First-principles data

formula  symmetry  system  theory  remark  substitution energy E_sub [eV]
Cs₂Hg₃Sn₂S₈  P-1  Ga substitutional on Hg (3-fold site), site fraction 1/6  MACE-MPA-0 (machine-learned potential)  -  -1.47
K2NiF4-type strontium orthotitanate  -  Er substitutional on Sr, site fraction 1/10  r2SCAN  -  -0.78
MgC2  P42/mnm  Pb substituting for Mg, 1 in 16  r2SCAN  -  4.08
ordered Mg₀.₂₅Zn₀.₇₅S  P-43m  Bi substitutional on S, site fraction 1/16  PBEsol  -  3.88
ordered Si₀.₅Sn₀.₅  C2  Bi substitutional on Sn (site 3 of 5), site fraction 1/15  PBEsol  doubtful  0.77
HfZr2TaS8  C2/m  Bi substituting for S (site 3 of 4), 1 in 16  r2SCAN+SOC  doubtful: it includes the strain energy of another functional's geometry  3.16
TaVW₄Mo₂  P-4m2  Nb substitutional on Ta, site fraction 1/4  r2SCAN+SOC  -  0.16
A15 Mo3Si  Pm-3n  Ti substituting for Si, 1 in 8  r2SCAN  -  1.20